Calculated properties

| Formula | Symmetry | Case | Functional | Remark | Work function φ [eV] | lab value |
|---|---|---|---|---|---|---|
| Ag2BaGa | R-3m, no. 166 | (11-20)-oriented surface, 9.1 Å film | DFT-PBEsol | - | 3.39 | - |
| AgRu | P-6m2, no. 187 | (11-20)-oriented surface, 4.0 Å film | DFT-PBE | - | 4.38 | - |
| orthorhombic GePd | - | (010)-oriented surface, 3.5 Å film | DFT-r2SCAN | - | 4.93 | - |
| Cu | - | (111)-oriented surface, 16.8 Å film | PW91 | - | 4.77 | work function = 4.89 eV (fcc, single crystal, (111) face) |
| CuNiTiZn | P4mm, no. 99 | (110)-oriented surface, 8.6 Å film | DFT-PBEsol | - | 4.34 | - |
| Mg2N4SiSn | I-4, no. 82 | (100)-oriented surface, 11.8 Å film | DFT-PBE | - | 5.33 | - |
| Mo2NbTi | Imm2, no. 44 | (010)-oriented surface, 6.6 Å film | DFT (LDA) | - | 4.35 | - |
| Fe2PAsSe6 | Cm | sheet, 2 layers | rev-vdW-DF2 | doubtful | 5.25 | - |